DFT results

| formula | space group | case | method | remark | ²⁹Si HFC Axx (principal value of smallest magnitude) [MHz] | intermediate-magnitude principal value of the ²⁹Si hyperfine tensor [MHz] | ²⁹Si A-tensor eigenvalue of greatest magnitude [MHz] |
|---|---|---|---|---|---|---|---|
| 4H-SiC | - | boron interstitial (Bᵢ), 4H polytype, charge +2, spin 1/2, about C3v symmetry, nucleus: Si with 4 C at 1.87 to 1.94 Å, 2.46 Å from the atom with the most spin, mean of 3 alike | DFT-HSE06 | the isotropic part lacks core polarization | -44.4 | -45.7 | -50.7 |
| beta-Si₃N₄ | P6₃/m, No. 176 | complex of an oxygen interstitial and antisite silicon on the nitrogen sublattice (Oᵢ–Si_N), charge 0, spin 1/2, on the N site with 3 Si at a mean 1.74 Å, about C1 symmetry, nucleus: Si with 3 N at 1.75 to 1.78 Å and 1 Si at 2.27 Å, 2.27 Å from the atom with the most spin | DFT-HSE06 | this charge is never the stable one; the isotropic part lacks core polarization | 27.2 | 32.7 | 38.2 |
| Si | - | complex of a carbon interstitial and boron at a substitutional site (Cᵢ–B_Si), charge 0, spin 1/2, about C2v symmetry, nucleus: Si with 4 Si at 2.35 to 2.36 Å, 5.41 Å from the atom with the most spin, mean of 4 alike | DFT-HSE06 | the isotropic part lacks core polarization | -9.71 | -9.95 | -12.9 |
| α-quartz SiO₂ | - | complex of a carbon atom occupying a silicon lattice site and a carbon atom occupying a silicon lattice site (C_Si–C_Si), charge +1, spin 1/2, about C1 symmetry, nucleus: Si with 4 O at 1.61 Å, 3.53 Å from the atom with the most spin | DFT-HSE06 | the isotropic part lacks core polarization | 0.44 | 1.68 | 1.76 |